First-principles data

formula  symmetry  case  method  remark  result
YInGaN3  -  (100) film, about 11 Å thick (on the ordered crystal's own axes), with As for the outermost N  DFT-PBEsol  -  density of states N(E) averaged over approximately E_F ± 0.2 eV 0.099 states/eV per atom
F6LiV  C2/m  neutral missing fluorine atom (Va_F) (site 1 of 2), 32-atom cell, from the pure elements  DFT-r2SCAN  -  energy of formation 3.00 eV
Cl6MgRbRh  P312  (11-20) surface plane, 12.5 Å film  DFT (LDA)  -  conduction band minimum below the vacuum level 5.84 eV
NZr2  P-3m1  (10-10) surface plane, 14.1 Å film  DFT-r2SCAN  -  electron work function 3.17 eV
CN3Nb3Zr  P3m1  (11-20) surface plane, 4.6 Å film  DFT-r2SCAN  -  mean distance to the closest neighbouring atom 2.035 Å; slab thickness between the outermost nuclei 3.029 Å; minimum nearest-neighbour distance 1.937 Å
Ge2Rh2U  P4/nmm  (100) surface plane, 8.3 Å film  DFT-PBEsol  not the ground state  magnetization M 0.36 μ_B/atom
MgCu2SiSe4  Pmn21  Bi substituting for Si, 1 in 4  DFT-HSE06  -  theoretical width of the largest electronic gap close to E_F 1.314 eV; total spin magnetic moment of the cell 1 μB; highest spin moment of any atom 0.134 μB
NiRh3  Pmmm  (110) surface plane, 4.3 Å film  PET-OMat-S (machine-learned potential)  -  surface energy σ 1.96 J m⁻²